crystal & space group & method & cell volume per atom [Å³ per atom] \\
\hline
tetragonal GaAlSeO$_6$ & P$\bar{4}$2$_1$m & PET-MAD-S 1.6 (machine-learned potential) & 9 \\